With HSE06 on r²SCAN geometries, we obtain for a Zn atom (bonded to 4 O; 3.14 Å from the defect) at an O vacancy (charge 0; the missing O was bonded to 4 Zn; nearest metals Zn at 1.6 Å, Zn at 1.7 Å, Zn at 1.7 Å, Zn at 2.0 Å and Zn at 3.1 Å) in amorphous Ga-Zn oxide (Ga:Zn = 1:5) (remark: such values missed their lab check; a learned potential made the glass) a quadrupole coupling C_Q of ⁶⁷Zn of 23.1 MHz.

Calculations on a Zn atom (bonded to 4 O; to 5 O without the defect; 3.36 Å from the defect) at an O vacancy holding one H (charge -1; as H on metal; the missing O was bonded to 4 Zn; nearest metals Zn at 1.8 Å, Zn at 1.8 Å, Zn at 2.0 Å, Zn at 2.2 Å and Ga at 3.1 Å) in amorphous oxide of Ga and Zn in the atomic ratio 1:2 with r2SCAN meta-GGA (remark: such values missed their lab check; a learned potential made the glass; it may ionize in a larger cell; metals trap two of the electrons, and in HSE06 such forms are almost never as stable as charge +1) yield a quadrupole coupling C_Q of ⁶⁷Zn of 40.1 MHz and a field-gradient asymmetry η of 0.15.